First-principles data

FeSb3 skutterudite (-2.4% uniaxial deformation along [111]) was studied in PBE, where its a-axis lattice constant equals 9.157 Å, its ρ_calc equals 7.290 g/cm3, its mean NN distance equals 2.540 Å, its shortest Sb nearest-neighbour distance equals 2.536 Å, its d_max from Sb to its first coordination shell equals 2.557 Å and its average Poisson strain equals 0.768 %. Experimentally, unstrained FeSb3 (skutterudite, Im-3) has a = 9.212 Å.
pyrochlore Bi2Sn2O7 (space group Fd-3m) was studied in r2SCAN, where its a-axis lattice constant equals 10.62 Å, its ρ_calc equals 8.498 g/cm3 and its mean NN distance equals 2.130 Å.
monoclinic PtNi3GeSi3 (space group No. 6) (-2.4% isotropic strain within the (001) plane) was studied in PBE, where its a-axis lattice constant equals 5.220 Å, its b-axis lattice constant equals 3.370 Å, its c equals 5.963 Å, its ρ_calc equals 8.360 g/cm3, its mean NN distance equals 2.327 Å and its shortest Si nearest-neighbour distance equals 2.251 Å.
LaYAl2O6 (space group I-42m) was studied in PBEsol, where its a-axis lattice constant equals 5.257 Å, its c equals 7.538 Å, its ρ_calc equals 6.021 g/cm3, its mean NN distance equals 1.993 Å, its shortest Al nearest-neighbour distance equals 1.885 Å and its d_max from Al to its first coordination shell equals 1.898 Å.
V3GeS4O (space group P-6m2) was studied in PBE, where its a-axis lattice constant equals 7.078 Å, its c equals 3.577 Å, its ρ_calc equals 3.955 g/cm3 and its mean NN distance equals 2.246 Å.
hexagonal ThIrGa (space group No. 189) was studied in r2SCAN, where its a-axis lattice constant equals 7.227 Å, its c equals 4.088 Å, its ρ_calc equals 13.31 g/cm3 and its mean NN distance equals 2.803 Å. Experimentally, it has a = 7.218 Å (Fe2P type, along a).
tetragonal ZrNbCN (space group No. 123) was studied in PBEsol, where its a-axis lattice constant equals 3.173 Å, its c equals 4.542 Å, its ρ_calc equals 7.630 g/cm3 and its mean NN distance equals 2.244 Å.
rhombohedral LiAgTa2O6 (space group No. 146) was studied in PBE, where its a-axis lattice constant equals 5.420 Å, its c equals 14.00 Å, its ρ_calc equals 8.010 g/cm3, its mean NN distance equals 2.011 Å, its shortest Ta nearest-neighbour distance equals 1.938 Å and its d_max from Ta to its first coordination shell equals 2.089 Å.